DFT results

At the vdW-DF-C09 level, a sheet of 1T-CrTe2 (P-3m1) (5 layers) shows a calculated band gap of 0.0 eV.

At the HSE06@PBE level, ordered Sb2S1.5Te0.25Se1.25 (Pm, no. 6) shows a calculated band gap of 1.2 eV.

According to LDA, a 2D sheet of ordered Sn0.5Ge0.5S has a calculated band gap of 0.9 eV.

According to GGA-PBE, Mg2SO (P4/mmm, no. 123) has a calculated band gap of 3.1 eV.